DFT results

CoAg3Cu2 (space group P3m1), (11-20) surface, 4.1 Å film
functional: HSE06
theoretical band gap: 0.0 eV

orthorhombic Ca₂Ti₂SO₅ (space group #42)
functional: MACE-MPA-0 (machine-learned potential)
bulk modulus: 91 GPa

triclinic SrTeH₂F₄ (space group #2)
functional: DD-r²SCANH
theoretical band gap: 4.0 eV

monoclinic Ru₅Pt₇ (space group #8), neutral platinum vacancy (V_Pt) (site 1 of 7), in the platinum-rich limit, using a cell of 36 atoms
functional: PET-OMAD-S (machine-learned potential)
defect formation energy: 1.7 eV